niobium gallium carbide MAX phase [P6₃/mmc], Si_Ga, 1 in 8 by r²SCAN+SOC -> average DOS within approximately ±0.4 eV of the Fermi level 0.393 states/eV per atom